Simulation summary

crystal & symmetry & theory & formation enthalpy [eV atom⁻¹] \\
\hline
Sr2RhPtIn4 & Amm2 & DFT (r2SCAN) & -0.70 \\